Calculated properties

formula & symmetry & case & method & maximum PF/τ at 300 K [×10¹⁰ W/(m K² s)] & maximum PF/τ at 600 K [×10¹⁰ W/(m K² s)] & maximum PF/τ at 900 K [×10¹⁰ W/(m K² s)] \\
\hline
Ag2ZnSnS4 & I-4 & electrons & r2SCAN + SOC & 1.5 & 4.2 & 7.5 \\
ZnGa2Te4 & P-42m & p-type carriers & HSE06 + SOC & 6.9 & 22 & 45 \\
Ca3B2S6 & C2/c & negative charge carriers (e⁻) & r2SCAN + SOC & 11 & 20 & 25 \\
3R-MoS2 & - & p-type carriers & HSE06 + SOC & 3.5 & 9.8 & 21 \\